compound  system  theory  remark  adsorption energy of the intact molecule, negative when bound [eV]
Ru(0001) (clean surface)  dicarbonyl(cyclopentadienyl)(ethyl)ruthenium adsorbed on a full inhibitor layer of (dimethylamino)trimethylsilane (bound by SiMe3(NMe2) → SiC5H14N* + ½ H2; 1.9 per nm²), less one molecule per cell,, 1.57 nm² cell  optB88-vdW//r2SCAN+rVV10  not checked against measurements  -2.82
W(110) (clean surface)  Mo(CO)6 adsorbed on a full inhibitor layer of trimethylamine (bound by NMe3 → C3H8N* + ½ H2; 3.4 per nm²), less one molecule per cell,, 1.48 nm² cell  optB88-vdW//r2SCAN+rVV10  not checked against measurements  -0.70